Computed values

alpha-alumina (space group R-3c), substitutional germanium on the aluminum site (Ge_Al), charge -1, atom: Al with 6 O at 1.90 to 1.93 Å, 2.8 Å from the defect; HSE06 ΔSCF on r2SCAN geometries (remark: such values missed their lab check, which had only other elements); ΔE_B(Al 2p) relative to the perfect crystal: -0.59 eV
wurtzite AlN (space group P63mc), Mg on Al's site, charge -1, atom: Al with 4 N at 1.84 to 1.91 Å, 3.1 Å from the defect; HSE06 ΔSCF on r2SCAN geometries (remark: such values missed their lab check, which had only other elements); ΔE_B(Al 2p) relative to the perfect crystal: -0.64 eV